Compound & Space group & System & Functional & Remark & Result \\
\hline
AlN & P6_3mc & periodically ordered alloy containing 1 Y_Al per 2 Al lattice sites, WZ structure, P3m1 AlYN2 cell, charge state q = 0, Y substituted on whole (0001) planes, tension ∥ [0001], other σij = 0 & RPBE & - & tensile Cauchy stress σ at a strain of 1% 1.36 GPa; tensile Cauchy stress σ at a strain of 2.5% 3.57 GPa; tensile Cauchy stress σ at a strain of 5% 7.63 GPa; tensile Cauchy stress σ at a strain of 7.5% 11.8 GPa; tensile Cauchy stress σ at a strain of 10% 15.8 GPa; tensile Cauchy stress σ at a strain of 12.5% 19.1 GPa \\
threefold-coordinated Si atom (Si_3≡Si•) near the interface of HfO2/SiO2 on Si(001) & - & 0.6 Å into the Si from interface 4, the lower (001) face of Si against SiO2, total charge 0, reaction: Si-H → bare Si + H on a nearby anion & r2SCAN meta-GGA & one path at one site in one model; the same calculation in HSE06 missed its lab check & forward energy barrier 2.28 eV \\
amorphous In-Ga-Zn oxide (In:Ga:Zn = 1:4:1) & - & Ga atom (neighbours O at 1.81, 1.88, 1.88 and 1.91 Å; nearest metal Ga at 3.08 Å; 4.9 Å from the defect) at an O vacancy (charge +1; the missing O was bonded to 3 Ga; nearest metals Ga at 1.7 Å, Ga at 1.9 Å, Ga at 2.6 Å, Zn at 3.4 Å and Ga at 3.4 Å) & LAK on r2SCAN geometries & a learned potential made the glass; this form is never the stable one in HSE06 & integrated s spin density within the atom's PAW sphere 0.001 electrons; p-orbital spin population in the atom's PAW sphere 0.001 electrons; d spin density integrated over the atom's PAW sphere 0.001 electrons \\
gas-phase reaction Sb(OiPr)3 + NH3 → Sb(NH2)(OiPr)2 + iPrOH & - & - & transition-state theory on CCSD(T)//PBE0-D3(BJ) & not checked against measurements; the barrier from the reactants' complex may be much higher & lg(k′/s⁻¹) at 200 °C and 100 Pa coreactant partial pressure, pseudo-first-order -5.0; lg(k′/s⁻¹) at 300 °C and 100 Pa coreactant partial pressure, pseudo-first-order -3.7; lg(k′/s⁻¹) at 400 °C and 100 Pa coreactant partial pressure, pseudo-first-order -2.8 \\